amorphous InGaZnO4 generated with a cooling rate of 270 K/ps, O atom (of a hydroxyl; neighbours Ga at 2.01 Å (which has 4 O), Zn at 2.09 Å (5 O), In at 2.23 Å (5 O); H at 0.975 Å; 0.98 Å from the defect) at an O vacancy holding two H (charge +2; as one H on metal and a hydroxyl; the missing O was bonded to 2 In, 1 Ga and 1 Zn; nearest metals Ga at 1.7 Å, Zn at 2.2 Å, In at 2.3 Å, In at 2.3 Å and In at 3.7 Å) | LAK on r2SCAN geometries (remark: such values missed their lab check; a learned potential made the glass) | oxygen-17 quadrupolar coupling C_Q -6.04 MHz | electric field gradient asymmetry parameter 0.42